gas-phase ion-pair formation e⁻ + ZnEt2(OH2) → ZnEt(OH2)⁺ + C2H5⁻ + e⁻
functional: PBE0-D3(BJ)//ωB97X-D3(BJ)
remark: not checked against measurements
0 K thermochemical threshold energy: 8.62 eV

dipolar dissociation (DD) channel e⁻ + SiCl2(OH)2 → [OH]⁻ + [SiCl2(OH)]⁺ + e⁻ (gas phase)
functional: PBE0-D3(BJ)//ωB97X-D3(BJ)
remark: not checked against measurements
0 K thermochemical threshold energy: 11.44 eV

gas-phase dissociative electron attachment e⁻ + RuMeCl2 → RuMeCl⁻ + Cl
functional: CCSD(T)//ωB97X-D3(BJ)
remark: not checked against measurements
0 K thermochemical threshold energy: 1.47 eV

the gas-phase ion-pair formation e⁻ + MoCpMe(CO) → MoCpMe⁻ + CO⁺ + e⁻
functional: PBE0-D3(BJ)//ωB97X-D3(BJ)
remark: not checked against measurements; a ground state's spin is unsure
0 K thermochemical threshold energy: 15.36 eV

gas-phase negative ion formation via e⁻ + NbCl4 → NbCl3 + Cl⁻
functional: B2GP-PLYP-D3(BJ)//ωB97X-D3(BJ)
remark: not checked against measurements
0 K thermochemical threshold energy: 0.68 eV

gas-phase DEA reaction TiF2 + e⁻ → TiF⁻ + F
functional: ωB97M-V//ωB97X-D3(BJ)
remark: not checked against measurements
0 K thermochemical threshold energy: 5.43 eV

electron-induced heterolytic cleavage TiCl2(OH)2 → TiCl(OH)2⁺ + Cl⁻ in the gas phase
functional: PBE0-D3(BJ)//ωB97X-D3(BJ)
remark: not checked against measurements
0 K thermochemical threshold energy: 8.44 eV

gas-phase dissociative electron attachment e⁻ + AlMe2(PH3) → AlMe(PH3) + CH3⁻
functional: PBE0-D3(BJ)//ωB97X-D3(BJ)
remark: not checked against measurements
0 K thermochemical threshold energy: 2.38 eV

gas-phase dissociative ionization e⁻ + P(OEt)2 → P(OEt)⁺ + OEt + 2 e⁻
functional: ωB97M-V//ωB97X-D3(BJ)
remark: not checked against measurements; a structure keeps a stray imaginary mode
0 K thermochemical threshold energy: 11.19 eV

gas-phase dissociative ionization e⁻ + GaCl(OEt) → Ga(OEt)⁺ + Cl + 2 e⁻
functional: CCSD(T)//ωB97X-D3(BJ)
remark: not checked against measurements
0 K thermochemical threshold energy: 11.12 eV

gas-phase dissociative electron attachment e⁻ + Ta(NtBu)F3 → Ta(NtBu)F2 + F⁻
functional: r2SCAN-D4//ωB97X-D3(BJ)
remark: not checked against measurements
0 K thermochemical threshold energy: 3.24 eV

gas-phase dissociative ionization e⁻ + AlH3(NHMe2) → AlH2(NHMe2)⁺ + H + 2 e⁻
functional: r2SCAN-D4//ωB97X-D3(BJ)
remark: not checked against measurements
0 K thermochemical threshold energy: 9.03 eV